The reaction O-[C4H12NSi]* + MoO2Cl2 → O-MoOCl2(O[C4H12NSi])* at a full inhibitor layer of bis(dimethylamino)dimethylsilane (bound by SiMe2(NMe2)2 + H* → SiC4H12N* + C2H7N; 3.1 per nm²) on amorphous Ta2O5 surface with an OH density of 4.7 nm⁻² (surface cell area 1.27 nm²) was studied in r²SCAN+rVV10 (remark: one patch of a glass that a learned potential made; the slab has a lower form), where its transition-state Si-O distance of the reacting pairs, shorter of the two equals 1.83 Å, its max of the two reacting Si-O distances at the TS equals 2.06 Å and its length of the reacting Mo–O bond in the transition-state structure equals 2.31 Å. Within r²SCAN+rVV10, the reaction O-[C3H9Si]* + MoO2Cl2 → O-MoOCl2(O[C3H9Si])* at a full inhibitor layer of (dimethylamino)trimethylsilane (bound by SiMe3(NMe2) + H* → SiC3H9* + C2H7N; 2.0 per nm²), less one molecule per cell, on (0001) surface of β-Si3N4 with 6.0 OH and 6.0 NH groups per square nanometre (surface cell area 1.50 nm²) (remark: an unconfirmed saddle; the slab has a lower form) is found to have a transition-state Si-O distance of the reacting pairs, shorter of the two of 1.92 Å, a max of the two reacting Si-O distances at the TS of 2.07 Å and a length of the reacting Mo–O bond in the transition-state structure of 2.16 Å. The reaction O-[C3H9Si]* + MoOCl4 → O-MoCl4(O[C3H9Si])* at a full inhibitor layer of (dimethylamino)trimethylsilane (bound by SiMe3(NMe2) + H* → SiC3H9* + C2H7N; 2.8 per nm²) on amorphous SiO2 surface with an OH density of 4.1 nm⁻² (surface cell area 1.45 nm²) was studied in r²SCAN+rVV10 (remark: one patch of a glass that a learned potential made; the slab has a lower form), where its transition-state Si-O distance of the reacting pairs, shorter of the two equals 1.94 Å, its max of the two reacting Si-O distances at the TS equals 2.29 Å and its length of the reacting Mo–O bond in the transition-state structure equals 2.06 Å.